Calculated properties

| formula | system | method | bond length N-N (at the defect) [Å] |
|---|---|---|---|
| m-hafnium oxide | Nᵢ-Nᵢ, q = +2, 3-coordinate O site, point group C1 | PBEsol at r2SCAN's lattice | 1.227 |